## Y5Zn2Bi [I4/mcm]
DFT (r2SCAN) results
remark: the magnetic order is undecided
net magnetic moment μ: 0.04 μB/atom